First-principles data

With r²SCAN, we obtain for a Zn atom (bonded to 5 O; to 4 O without the defect; 3.57 Å from the defect) at interstitial H (charge -1; as a hydroxyl; nearest metals Zn at 2.4 Å, Zn at 2.6 Å, Zn at 2.7 Å, Zn at 2.7 Å and Zn at 2.7 Å) in amorphous Ga-Zn-O with Ga:Zn = 1:5 (remark: such values missed their lab check; a learned potential made the glass; metals trap two of the electrons, and in HSE06 such forms are almost never as stable as charge +1; includes a lasting rearrangement of the glass) a quadrupole coupling C_Q of ⁶⁷Zn of 23.2 MHz and a field-gradient asymmetry η of 0.36.